DFT results

## orthorhombic SrYAgTe<sub>2</sub>Se (space group No. 63), for T = 300 K
r2SCAN+rVV10 results
50% thermal conductivity accumulation frequency: 33 cm⁻¹
90% thermal conductivity accumulation frequency: 98 cm⁻¹

## Ta<sub>4</sub>AlC<sub>3</sub> MAX phase, for T = 600 K
r²SCAN results
median free path ℓ of the phonons that carry heat: 40 nm
κ-weighted median phonon speed: 2.0 km s⁻¹
thermal-conductivity-weighted median phonon lifetime: 20 ps

## ZnNi2F6 (space group P42/mnm)
r2SCAN+U results
√⟨u_c²⟩ of Zn at 298 K: 0.073 Å
rms displacement of Zn perpendicular to c at 298 K: 0.084 Å
√⟨u_c²⟩ of Ni at 298 K: 0.070 Å
rms displacement of Ni perpendicular to c at 298 K: 0.076 Å
√⟨u_c²⟩ of F at 298 K: 0.086 Å
rms displacement of F perpendicular to c at 298 K: 0.105 Å

## rhombohedral YInSe<sub>2</sub> (space group No. 160)
r2SCAN+rVV10 results
average phonon frequency of the Y atoms: 141 cm⁻¹
average phonon frequency of the In atoms: 46 cm⁻¹
average phonon frequency of the Se atoms: 124 cm⁻¹

## orthorhombic LuY<sub>7</sub>O<sub>12</sub> (space group No. 24)
r²SCAN results
vibrational Helmholtz free energy at 50 K: 59 meV per atom
vibrational Helmholtz free energy at 100 K: 58 meV per atom
vibrational Helmholtz free energy at 200 K: 49 meV per atom
vibrational Helmholtz free energy at 298 K: 32 meV per atom
vibrational Helmholtz free energy at 600 K: -57 meV per atom
vibrational Helmholtz free energy at 1000 K: -231 meV per atom

## monoclinic YGaO<sub>3</sub> (space group No. 15)
r²SCAN results
per-axis rms displacement of Y atoms from equilibrium at 298 K: 0.077 Å
per-axis rms displacement of Ga atoms from equilibrium at 298 K: 0.071 Å
per-axis rms displacement of O atoms from equilibrium at 298 K: 0.088 Å

## monoclinic Mg<sub>2</sub>TaN<sub>3</sub> (space group No. 12)
r²SCAN results
remark: without LO-TO splitting
maximum zone-center phonon frequency (no LO-TO splitting): 730 cm⁻¹

## mullite-type Al<sub>5</sub>O<sub>6</sub>(BO<sub>3</sub>), hole carriers
r2SCAN with spin–orbit coupling results
remark: The holes are so heavy that they may hop rather than move in bands, which the calculation assumes
maximum PF/τ at 300 K: 7.4 ×10¹⁰ W/(m K² s)
maximum PF/τ at 600 K: 8.5 ×10¹⁰ W/(m K² s)
maximum PF/τ at 900 K: 8.8 ×10¹⁰ W/(m K² s)

## monoclinic BaBOF<sub>3</sub> (space group No. 14)
r²SCAN results
frequency of the highest phonon mode: 1236 cm⁻¹
arithmetic mean of the phonon frequencies: 413 cm⁻¹
Θ<sub>D</sub> from the first moment of the phonon DOS: 792 K
width of the widest forbidden frequency range between phonon bands: 56 cm⁻¹
E<sub>ZPE</sub>: 76.8 meV per atom
mass-specific isochoric heat capacity at 298 K: 0.485 J g⁻¹ K⁻¹

## tetragonal Yb<sub>2</sub>IrIn<sub>8</sub> (space group No. 123)
r²SCAN results
average phonon frequency of the Yb atoms: 89 cm⁻¹
average phonon frequency of the Ir atoms: 108 cm⁻¹
average phonon frequency of the In atoms: 102 cm⁻¹

## Cu2HgSiTe2Se2 (space group C2)
r2SCAN+rVV10 results
remark: without LO-TO splitting
maximum zone-center phonon frequency (no LO-TO splitting): 390 cm⁻¹

## orthorhombic Y<sub>2</sub>GeO<sub>5</sub> (space group No. 62), electrons in the conduction band
HSE06 with spin–orbit coupling results
thermoelectric power (TEP) at 900 K with doping of 1e+18 per cubic centimetre: -540 uV/K
thermoelectric power (TEP) at 900 K with doping of 1e+19 per cubic centimetre: -343 uV/K
thermoelectric power (TEP) at 900 K with doping of 1e+20 per cubic centimetre: -161 uV/K